DFT results

scandium oxyiodide, Br incorporated on the I sublattice (2-fold site) in a sheet, 25% Br doping
functional: optB88-vdW
remark: doubtful
E_vac − E_CBM: 4.24 eV